Formula, Symmetry, System, Functional, Remark, Result
WAs2, "C2/m, #12", +2.4% biaxial (010) strain at constant perpendicular cell length, r2SCAN, -, lowest optical-branch frequency at the BZ center (negative for an imaginary mode) 112.6 cm^-1
Pt7Ni2, "P-31m, #162", -, LDA, -, "near-Fermi-level density of states (DOS, window half-width ≈ 0.2 eV) 1.706 states/eV per atom; spin polarization near EF -39.44 %; maximum spin magnetic moment on a single atom 0.840 Bohr magnetons"
Ga2GeTe4, "C2/m, #12", -, AM05, -, "near-Fermi-level density of states (DOS, window half-width ≈ 0.2 eV) 0.291 states/eV per atom"
HgCd3STe3, Amm2, -, Stillinger-Weber (force field), without LO-TO splitting, highest phonon wavenumber at q = 0 (without LO–TO splitting) 322 cm^-1
ordered Cs1.5Rb0.5LiP, "Pm, #6", -, r2SCAN, -, calculated bandgap energy 1.4 eV
ordered Mg0.25Hg0.25Zn0.5Te, "P3m1, #156", "(0001) biaxial strain, ε = -3%", r2SCAN, -, E(ε) − E(0) 15.41 meV per atom; avg. in-plane stress (+ = tension) -2.704 GPa
SrGa3Al, "I4mm, #107", -, HSE06, -, calculated bandgap energy 0.0 eV
Fe3Ni3SbAs2, "P-62m, #189", -, r2SCAN, not the ground state, net magnetic moment μ 0.9 μB/atom
KNa2TlBr4, "P2/m, #10", -, PBEsol, -, E_form -1.5 eV atom⁻¹
ordered Mg0.75Cd0.25Se, "R-3m, #166", -, HSE06, -, calculated minimum vertical band gap 2.348 eV
CB4Cl6O, "R3m, #160", -, SevenNet-0+D3(BJ) (machine-learned potential), -, E_form -0.8 eV atom⁻¹
GeSn, Pmma, on the lattice of SiSn, r2SCAN, -, "near-Fermi-level density of states (DOS, window half-width ≈ 0.2 eV) 0.044 states/eV per atom"
K2NiF2Br2, C2/m, -, r2SCAN, doubtful, electron effective mass 2.66 m₀
α-CF4, "C2/c, #15", P = 1 GPa, HSE06+D3, -, calculated bandgap energy 12.1 eV
VB, "Pnma, #62", -, SevenNet-0 (machine-learned potential), -, lowest optical-branch frequency at the BZ center (negative for an imaginary mode) 174.6 cm^-1
Zr2W3Al, "R-3m, #166", -, BEEF-vdW, -, V/N 18 Å³ per atom
ordered Si0.75Ge0.25C, "P-43m, #215", -, B3LYP, -, calculated bandgap energy 3.1 eV
ordered MgVI1.5Br2.5, "Cm, #8", -, HSE06+D3(BJ), not the ground state, E_form -1.6 eV atom⁻¹
FeRhCoSi, "F-43m, #216", -1% axial strain in the [001] direction, PBEsol, -, V/N 12 Å³ per atom
Tl2Se, "P-3m1, #164", in the unit cell of In2Se, HSE06, -, lowest optical-branch frequency at the BZ center (negative for an imaginary mode) 65.11 cm^-1
Zr4CN, "Cmmm, #65", +2% biaxial (010) strain at constant perpendicular cell length, HSE06, -, calculated bandgap energy 0.0 eV
CdYAsSe, "R3m, #160", -, mBEEF, -, E_form -1.0 eV atom⁻¹
CoPt5, P-62m, -, SevenNet-0 (machine-learned potential), -, V/N 15 Å³ per atom
HfNbBN, R3m, -, r2SCAN, -, ρλ perpendicular to the c-axis 9.872 10⁻¹⁶ Ω m²; ρλ product along [001] 11.23 10⁻¹⁶ Ω m²
Al2CTe, "P-4m2, #115", -, PBEsol, -, "near-Fermi-level density of states (DOS, window half-width ≈ 0.2 eV) 0.199 states/eV per atom; avg. Fermi velocity vF 4.467 10⁵ m/s; polycrystalline shear modulus in the Voigt-Reuss-Hill approximation 39.09 GPa; Young's modulus (Voigt–Reuss–Hill average) 102.8 GPa; elastic tensor component C11 147.8 GPa; elastic tensor component C12 63.83 GPa"
ordered ZrS1.5Te0.5, "P3m1, #156", "(0001) biaxial strain, ε = +0.5%", rVV10, -, V/N 25 Å³ per atom
AlBN2, "Pm, #6", P = 5 GPa, HSE06, -, calculated bandgap energy 2.7 eV
BaRhO2, Cmcm, -, PBEsol, -, calculated bandgap energy 0.0 eV
Sc4Bi2AsTe, "Cmmm, #65", -, r2SCAN+SOC, -, calculated bandgap energy 0.0 eV
PbCdSn2Se4, "C2/m, #12", "(010) biaxial strain, ε = -1.5%", r2SCAN, -, E(ε) − E(0) 3.364 meV per atom; avg. in-plane stress (+ = tension) -1.377 GPa
PbZn4Te2Se3, "Cm, #8", -, DD-r2SCANH, -, calculated minimum vertical band gap 2.546 eV
Y2NiZnSi2, "Pmm2, #25", P = 2.5 GPa, r2SCAN, -, "near-Fermi-level density of states (DOS, window half-width ≈ 0.2 eV) 0.531 states/eV per atom"